Calculated properties

| Formula | System | Method | Remark | Quadrupole coupling C_Q of ¹⁷O [MHz] |
|---|---|---|---|---|
| amorphous InGaZnO4 | O atom (bonded to 1 In and 2 Ga; 2.50 Å from the defect) at interstitial H (charge +1; as a hydroxyl; nearest metals Zn at 2.2 Å, In at 2.5 Å, In at 2.6 Å, Ga at 2.6 Å and In at 2.7 Å) | LAK on r²SCAN geometries | such values missed their lab check; a learned potential made the glass | 4.63 |